First-principles data

At the r2SCAN+rVV10 shifted to the HSE06 gap level, TmLuS2Br2 (space group Pmm2) (remark: 4f levels left out) shows a direct absorption edge (α = 1 μm⁻¹) of 4.45 eV, a calculated E<sub>onset</sub> − E<sub>g</sub> of 0.65 eV, a direct absorption edge (α = 10 μm⁻¹) of 4.51 eV, a direct optical absorption coefficient α at λ = 589 nm of 0.00 per μm and an ideal solar cell efficiency for a 0.5 μm thick absorber with direct absorption only of 0.0 %.

According to r2SCAN+rVV10 shifted to the HSE06 gap, GaF3·3H2O (space group R3m) has a direct absorption edge (α = 1 μm⁻¹) of 8.00 eV, a calculated E<sub>onset</sub> − E<sub>g</sub> of 0.25 eV, a direct absorption edge (α = 10 μm⁻¹) of 9.12 eV, a direct optical absorption coefficient α at λ = 589 nm of 0.00 per μm and an ideal solar cell efficiency for a 0.5 μm thick absorber with direct absorption only of 0.0 %.

According to r2SCAN+U shifted to the HSE06 gap, Rb<sub>2</sub>NaVOF<sub>5</sub> (space group I4mm) has a direct absorption edge (α = 1 μm⁻¹) of 6.49 eV, a calculated E<sub>onset</sub> − E<sub>g</sub> of 2.30 eV, a direct absorption edge (α = 10 μm⁻¹) of 6.53 eV, a direct optical absorption coefficient α at λ = 589 nm of 0.00 per μm and an ideal solar cell efficiency for a 0.5 μm thick absorber with direct absorption only of 0.0 %.

At the r2SCAN+rVV10 shifted to the HSE06 gap level, Rb4NaI5 (space group R-3m) shows a direct absorption edge (α = 1 μm⁻¹) of 4.81 eV, a calculated E<sub>onset</sub> − E<sub>g</sub> of 0.04 eV, a direct absorption edge (α = 10 μm⁻¹) of 5.69 eV, a direct optical absorption coefficient α at λ = 589 nm of 0.00 per μm and an ideal solar cell efficiency for a 0.5 μm thick absorber with direct absorption only of 0.0 %.

At the r2SCAN shifted to the HSE06 gap level, Li<sub>3</sub>PmSc<sub>2</sub>S<sub>6</sub> (space group C2/m) (remark: 4f levels left out) shows a direct absorption edge (α = 1 μm⁻¹) of 3.50 eV, a calculated E<sub>onset</sub> − E<sub>g</sub> of 0.89 eV, a direct absorption edge (α = 10 μm⁻¹) of 3.69 eV, a direct optical absorption coefficient α at λ = 589 nm of 0.00 per μm and an ideal solar cell efficiency for a 0.5 μm thick absorber with direct absorption only of 1.2 %.

At the r2SCAN+U shifted to the HSE06 gap level, MnAsO4 (space group Pnma) shows a direct absorption edge (α = 1 μm⁻¹) of 3.01 eV, a calculated E<sub>onset</sub> − E<sub>g</sub> of 0.08 eV, a direct absorption edge (α = 10 μm⁻¹) of 3.07 eV, a direct optical absorption coefficient α at λ = 589 nm of 0.00 per μm and an ideal solar cell efficiency for a 0.5 μm thick absorber with direct absorption only of 3.9 %.

At the r2SCAN shifted to the HSE06 gap level, FrHS<sub>2</sub>O<sub>6</sub>F<sub>2</sub> (space group C2/c) shows a direct absorption edge (α = 1 μm⁻¹) of 8.72 eV, a calculated E<sub>onset</sub> − E<sub>g</sub> of 1.15 eV, a direct absorption edge (α = 10 μm⁻¹) of 9.79 eV, a direct optical absorption coefficient α at λ = 589 nm of 0.00 per μm and an ideal solar cell efficiency for a 0.5 μm thick absorber with direct absorption only of 0.0 %.

At the r2SCAN+U shifted to the HSE06 gap level, MgCrBO<sub>4</sub> (space group Pnma) shows a direct absorption edge (α = 1 μm⁻¹) of 5.48 eV, a calculated E<sub>onset</sub> − E<sub>g</sub> of 0.26 eV, a direct absorption edge (α = 10 μm⁻¹) of 6.13 eV, a direct optical absorption coefficient α at λ = 589 nm of 0.00 per μm and an ideal solar cell efficiency for a 0.5 μm thick absorber with direct absorption only of 0.0 %.